A nanosheet of hafnium silicon telluride (biaxial strain ε∥ = +0.5%) was studied in SevenNet-0 (machine-learned potential), where its E_strain equals 0.450 meV/atom and its mean normal membrane stress (tension positive) equals 0.631 N/m.